Calculated properties

According to WC, InBSb2 (No. 115) (-0.8% uniaxial strain along [001]) has a calculated band gap E_g of 0.00 eV.